Calculated properties

Within transition-state theory on rev-vdW-DF2//r²SCAN+rVV10 (no better than guessing on published processes), the initial uptake of isopropoxodimethylaluminium after the inhibitor acetic acid (100 Pa; a full layer wherever it stays) on bare W(110) surface relative to amorphous SiO₂ with 4.1 OH nm⁻² (precursor pressure of 10 Pa) (remark: this method missed its lab check on sticking probabilities; first steps on ideal surfaces, not a film's selectivity; one patch of a glass that a learned potential made; the limits are for a further step that takes 1 s or no time; the reference surface relaxed to a lower form; the slab has a lower form; this approach missed its lab check on selectivity; uptake on SiO2 may be too low; uptake on W(110) is rough) is found to have a lower limit of log10 of the uptake-rate ratio W(110)/SiO₂ at 150 °C of -22.4 and an upper limit of log10 of the uptake rate on W(110) over that on SiO₂ at 150 °C of -12.0.